HSE06+D3 run on C₂SbO₃ (C2/m) finished: average distance from Sb to its 5 nearest neighbors = 2.177 Å
HSEsol run on CaMgNi₄ (F4̄3m) finished: calculated VBM–CBM gap = 0.00 eV